crystal; symmetry; case; theory; remark; mean Fermi velocity vF [×10⁵ m/s]
BaMgSi; P4/nmm; relaxed using the r2SCAN functional; r²SCAN + spin-orbit coupling; its Fermi surface is small, so slight doping could change this greatly; 4.44
LaPdCd; P-62m; r2SCAN structure; HSE06 hybrid DFT; -; 4.76
Lu5Ir2; C2/c; r²SCAN geometry, b < c < a setting; r²SCAN + spin-orbit coupling; -; 1.79
Ru2Si; Pnma; after r2SCAN structural relaxation, unit cell with b < a < c; r2SCAN meta-GGA; -; 3.33
Pt5AlP; P4/mmm; relaxed using the r2SCAN functional; HSE06 hybrid DFT; -; 9.44
Chevrel LiMo6Se8; -; relaxed using the r2SCAN functional; HSE06 hybrid DFT; -; 2.14
LuMo6Se8; R-3; r2SCAN structure; DFT (PBEsol); -; 1.75
Lu2Mo2C3; C2/m; r²SCAN geometry, b < c < a setting; HSE06 hybrid DFT; -; 5.07
YB4; P4/mbm; relaxed using the r2SCAN functional; DFT (PBEsol); -; 6.55
BaPdSi; P213; relaxed using the r2SCAN functional; HSE06 hybrid DFT; -; 5.56
Pd5SnP; P4/mmm; relaxed using the r2SCAN functional; LAK; -; 6.18
Zr3Rh5; Cmcm; r2SCAN structure, axes b < c < a; r2SCAN meta-GGA; -; 3.93